alpha-Al2O3, F_O-Ca_Al pair, charge +1, spin 1/2, about C1 symmetry, nucleus: Al with 6 O at 1.80 to 2.17 Å, 2.17 Å from the atom with the most spin
functional: hybrid DFT (HSE06)
remark: the isotropic part lacks core polarization
smallest-magnitude principal component of A(²⁷Al): -22.4 MHz
aluminum-27 A-tensor principal value ranked second by magnitude: -23.5 MHz
largest-magnitude principal component of A(²⁷Al): -24.2 MHz

AlN, point defect Os_Al, charge +2, spin 1/2, about Cs symmetry, nucleus: Al with 4 N at 1.87 to 1.95 Å, 3.25 Å from the atom with the most spin, mean of 2 alike
functional: hybrid DFT (HSE06)
remark: the isotropic part lacks core polarization
smallest-magnitude principal component of A(²⁷Al): 3.87 MHz
aluminum-27 A-tensor principal value ranked second by magnitude: 4.57 MHz
largest-magnitude principal component of A(²⁷Al): 10.1 MHz